Simulation summary

A native oxygen interstitial (O$_\text{i}$) in baddeleyite-type HfO$_2$ (total magnetic moment 0 μB for q = 0 and 1 μB for q = -1) was studied in HISS (remark: a lower electronic state was found; one charge is never the lowest (negative U); one vibration describes it poorly; the host also self-traps holes; such barriers missed their lab check, and real ones can be far lower), where its E$_b$,p (classical, CC diagram, q = -1 before capture) equals 0.00 eV.